Computed values

Rb2Co2NiS4 (Fmmm), Au substituting for Ni, 1 in 4
functional: DFT-HSE06
substitution energy E_sub: 2.14 eV

InGaS2 (C2/c), (001) surface, 11.9 Å film
functional: HISS
computed E_g^dir: 2.111 eV

Sn₂MgAs₂(112̄0) surface (R3̄m, no. 166), film 6.1 angstroms in thickness
functional: DFT-HSE06
computed E_g^dir: 1.071 eV

BeMgSi₂AsP₃ (P1, no. 1)
functional: PET-OMAD-S (machine-learned potential)
polycrystalline transverse sound velocity: 3.860 km s⁻¹
θ_D from elastic constants: 478.6 K

GeBiSbTe4 (C2/m)
functional: GLLB-SC
effective mass of electrons: 0.12 m₀

In₅AgNi₂Pd₂ (P3m1, no. 156)
functional: DFT-PBEsol
DOS near E_F (about ±0.4 eV): 0.429 states/eV per atom

Al₂CuPd (Fm3̄m, no. 225), Ni_Pd center, on 1 of 8 sublattice sites
functional: DFT-r2SCAN
lattice parameter along the a axis: 5.990 Å
mean distance between the dopant and its 8 nearest neighbours: 2.530 Å
change in cell volume per atom: -1.212 %

Pt₂YMg (P4/mmm, no. 123)
functional: rVV10
DOS near E_F (about ±0.2 eV): 0.322 states/eV per atom

Zr₂Hf₃S₄Se₆, Bi_Hf center (next to 6 Se) in a sheet, on 1 of 6 sublattice sites
functional: TASK
WF: 6.40 eV

Pt₁₄NbTa (P4/mmm, no. 123), V_Pt⁰ center (site 5 of 5), 32-atom simulation cell
functional: SCAN
DOS near E_F (about ±0.4 eV): 0.763 states/eV per atom

CuRu₂O₆ (P4₂/mnm, no. 136), Cu_Ru⁰ center, 36-atom supercell, elemental reference states
functional: DFT-r2SCAN
E_form: 2.76 eV

Z phase (CrNbN), In_Cr center, on 1 of 8 sublattice sites
functional: DFT-HSE06
substitution energy E_sub: 1.97 eV

GdAlO₃ (gadolinium orthoaluminate) (Imma, no. 74), V_Gd⁰ center, 40-atom simulation cell
functional: DFT-r2SCAN
remark: doubtful
M_tot per cell: 46 Bohr magnetons
largest on-site spin moment: 6.928 Bohr magnetons

ZnCu₂Au(100) surface (I4/mmm, no. 139), film 3.8 angstroms in thickness
functional: r²SCAN+SOC
WF: 4.70 eV

V3CoNi2Si3 (P3m1)
functional: SOGGA
computed band gap E_g: 0.00 eV

Sn4PtS3Se7 (Cm)
functional: HISS
computed band gap E_g: 1.74 eV

CaYS2 (P63/mmc), (11-20) surface, 5.8 Å film
functional: DFT-r2SCAN
DOS near E_F (about ±0.2 eV): 0.571 states/eV per atom

Ca5Al4 (C2/m), Sn substituting for Al (next to 1 Al), 1 in 16
functional: DFT (LDA)
substitution energy E_sub: -1.33 eV

SnZrHfSe₆ (R3, no. 146)
functional: HSE06+D3
volume per atom: 26.4 Å³ per atom

MgCaGe(001) surface (Pnma, no. 62), film 16.6 angstroms in thickness
functional: DFT-r2SCAN
E_vac − E_CBM: 2.28 eV

Fe3Co (I4/mmm), neutral Co-on-Fe antisite (site 3 of 3), 32-atom cell
functional: DFT-PBEsol
DOS near E_F (about ±0.4 eV): 0.740 states/eV per atom
electron spin polarization in an energy window around E_F: 3.04 %
M_tot per cell: 72.38 Bohr magnetons
largest on-site spin moment: 2.638 Bohr magnetons

Al₄Pd₄Ca₃ (I4̄2m, no. 121), Zn_Pd center, on 1 of 12 sublattice sites
functional: DFT-HSE06
substitution energy E_sub: 1.47 eV

Al₃ZnCu₄ (Pmma, no. 51), Sn_Al center (site 1 of 3), on 1 of 12 sublattice sites
functional: r²SCAN-L
remark: doubtful: it includes the strain energy of another functional's geometry
substitution energy E_sub: 1.51 eV

ilmenite-type LiNbO3 (R-3), Ru substituting for Nb, 1 in 8
functional: DFT-r2SCAN
lattice parameter along the a axis: 5.190 Å
c: 14.20 Å
mean distance between the dopant and its 6 nearest neighbours: 1.967 Å
change in cell volume per atom: -0.907 %